Simulation summary

CoIn2Na3O6 (#12)
functional: GGA-PBEsol
mean interatomic distance between cobalt and its 6 nearest neighbouring atoms: 1.969 angstrom
mean interatomic distance between indium and its 6 nearest neighbouring atoms: 2.195 angstrom

Na3InCo2O6 (C2/m)
functional: GGA-PBEsol
mean interatomic distance between cobalt and its 6 nearest neighbouring atoms: 1.962 angstrom
mean interatomic distance between indium and its 6 nearest neighbouring atoms: 2.153 angstrom

NiCo4La (#65)
functional: GGA-PBEsol
mean interatomic distance between cobalt and its 6 nearest neighbouring atoms: 2.402 angstrom

Co2Ni2GeSi3 (Amm2)
functional: GGA-PBEsol
mean interatomic distance between cobalt and its 6 nearest neighbouring atoms: 2.359 angstrom